{"compound": "amorphous Ga-Zn oxide (Ga:Zn = 1:5)", "system": "O atom (bonded to 1 Ga and 2 Zn; 1.83 Å from the defect) at interstitial H (charge +1; as a hydroxyl; nearest metals Zn at 2.4 Å, Ga at 2.5 Å, Zn at 2.6 Å, Ga at 2.6 Å and Zn at 2.8 Å)", "method": "LAK on r2SCAN geometries", "remark": "such values missed their lab check; a learned potential made the glass", "¹⁷O quadrupole coupling constant (C_Q) [MHz]": 3.38}
{"compound": "(0001)-oriented wurtzite Al0.67Sc0.33N sandwiched between bottom Mo(110) and top Al(111) in short circuit", "system": "8 cation planes thick, ordered alloy with zigzag chains of the rarer cation, bcc Mo and fcc Al strained to fit the film, abrupt single-domain model, polarized away from the top interface, planes counted from the interface that the polarization points away from", "method": "r2SCAN+rVV10", "remark": "not checked against measurements; an electrode reconstructed", "plane-resolved DOS at E = EF in cation plane no. 7 [per eV per cation]": 0.011, "plane-resolved DOS at E = EF in cation plane no. 8 [per eV per cation]": 0.053}
{"compound": "SiH2I on the Si-terminated (111) surface of NiSi2 precovered with 7.8 Cl/nm²", "system": "1.15 nm² of surface per periodic cell", "method": "optB88-vdW//rev-vdW-DF2", "remark": "the same calculation in rev-vdW-DF2 missed its lab check on clean surfaces; the surface itself rearranges", "ΔEf (vs. SiH4(g), HI(g), H2(g)) [eV]": -0.02, "ΔE_ads relative to the clean surface (positive = weaker adsorption) [eV]": 1.60}
{"compound": "the reaction Al(CH3O)I2* → AlI2* + CH3O* on Al-terminated D023-ZrAl3(110)", "method": "rev-vdW-DF2", "remark": "this method missed its lab check", "activation energy (Ea) relative to the adsorbed reactant state [eV]": 0.73, "TS energy vs. gas-phase reactant [eV]": -2.32}
{"compound": "first intermediate in the aqueous cleavage of the Si-O bond of SiF-O at a bridgehead of the cage Si(OSiH2O)3SiH (a cluster model of SiO2) by HF", "system": "3 further explicit waters, etchant at 1 mol/L, associative path; at this point: adduct", "method": "B3LYP-D4/C-PCM", "silicon–oxygen separation along the bond to the leaving group [Å]": 1.663}
{"compound": "InP", "space_group": "F-43m", "system": "Te on P's site at the In core of the 90° Shockley partial, Burgers vector 1/6⟨112⟩, line along ⟨110⟩, glide plane (111), core structure: glide set, with the double-period reconstruction, one defect per 16.7 Å of line", "method": "HSE06 on r2SCAN geometries", "remark": "the same calculation in r2SCAN missed its lab check in Si; includes the potential of a charged line, which depends on the cell", "binding energy to the dislocation (positive = attractive) at a Fermi level 0.82 eV above the VBM [eV]": 0.56, "binding energy to the dislocation (positive = attractive) at a Fermi level 1.35 eV above the VBM [eV]": 0.56}
{"compound": "product complex of the vapor-phase ligand redistribution Rh(CH2CHCH2)(CO)2 + SiCl(CH3)3 → RhCl(CO)2 + Si(CH2CHCH2)(CH3)3", "system": "spin-zero state", "method": "PW6B95-D3(BJ)//ωB97X-D3(BJ)", "remark": "not checked against measurements", "relative enthalpy ΔH at 298 K (isolated reactants taken as zero) [kJ/mol]": 17.3}
{"compound": "the reaction Ti(C6H6)2(g) + 2 SiH3CH3(g) → TiSi2(s) + C6H6(g) + 4 C2H2(g) + 5 H2(g)", "method": "r2SCAN+rVV10//rev-vdW-DF2", "remark": "this method missed its lab check, putting depositions too far uphill", "electronic contribution to the reaction energy [eV]": 10.04, "Gibbs free energy change at 200 °C for gaseous reactants and products each at 1 bar [eV]": 4.75, "Gibbs free energy change at 300 °C for gaseous reactants and products each at 1 bar [eV]": 3.81, "Gibbs free energy change at 400 °C for gaseous reactants and products each at 1 bar [eV]": 2.86}
{"compound": "one Sn atom on free-standing monolayer 1H-MoTe2 with one Mo vacancy", "method": "HSE06+rVV10 on r2SCAN+rVV10 geometries", "remark": "the same calculation in r2SCAN+rVV10 missed its lab check", "E_ads at the most favorable site, referenced to the isolated atom, positive for binding [eV]": 4.79, "transition-state energy for penetration relative to the free atom [eV]": -2.71, "lowest-energy-site energy with respect to an adatom on the pristine monolayer [eV]": -3.56, "energy relative to an adatom on the pristine sheet at the transition state for passing through [eV]": -1.48}
{"compound": "Ge(110), with one H on each top Ge atom", "system": "etch step (*Ge)(*GeH)2Ge• + CF4(g) → (*Ge)(*GeH)2GeF + CF3(g) (the dangling bond taking F from CF4), 1.36 nm² cell", "method": "transition-state theory on r2SCAN+rVV10", "remark": "this method missed its lab check on barriers; semilocal DFT tends to lower or remove radicals' barriers", "log10 of the rate of passage through the TS in s⁻¹ per free site from the gas-phase reactant at 1 Torr and 25 °C": -19.1, "log10 of the rate of passage through the TS in s⁻¹ per free site from the gas-phase reactant at 1 Torr and 250 °C": -9.3, "log10 of the rate of passage through the TS in s⁻¹ per free site from the gas-phase reactant at 1 Torr and 600 °C": -3.9, "log10 of the forward rate constant (s⁻¹) at 25 °C, starting from the adsorbed reactant": -10.9}
{"compound": "oxygen vacancy (V_O) in the vicinity of the GeO2/Ge(001) interface", "system": "0.6 Å into the amorphous GeO2 from interface 1, total charge 0, reaction: among the atoms of Ge-Ge + HCl, a step that breaks Ge-Ge and O-H and forms Ge-Cl, Ge-O, Ge-H and Ge-O", "method": "HISS", "remark": "one path at one site in one model; a more direct path may be much lower; may include a change elsewhere in the stack; not checked against measurements", "forward activation energy [eV]": 0.66, "ETS − EFS [eV]": 2.56}
{"compound": "ordered Hf0.5Zr0.5O2", "space_group": "#4", "system": "Pt dopant on a Zr site, ordered alloy", "method": "DFT-HSE06", "remark": "a charge may not be stable", "E_ZPL (hole capture, initial charge -1) [eV]": 2.88, "relaxation energy for hole capture in charge state -1 [eV]": 1.65, "mean phonon energy of the q → q + 1 hole-capture transition with q = -1 [meV]": 47, "lower bound on the Huang–Rhys factor S for hole capture in charge state -1": 35.5, "classical hole capture barrier (q = -1) [eV]": 0.23, "free-to-bound emission peak (radiative hole capture, initial q = -1) [eV]": 1.22}